First-principles data

InGaZnO4 quenched into the amorphous state at 3 K ps⁻¹, O atom (bonded to 1 In, 1 Ga and 2 Zn; to 1 Ga and 2 Zn without the defect; 3.95 Å from the defect) at an O vacancy holding one H (charge -1; as H on metal; the missing O was bonded to 3 Ga; nearest metals Ga at 1.9 Å, Ga at 2.4 Å, Ga at 2.5 Å, Ga at 2.7 Å and Zn at 3.4 Å)
functional: LAK on r²SCAN geometries
remark: such values missed their lab check; a learned potential made the glass; it may ionize in a larger cell; metals trap two of the electrons, and in HSE06 such forms are almost never as stable as charge +1; the sign means little, as η is near 1
NQCC C_Q for ¹⁷O: -2.03 MHz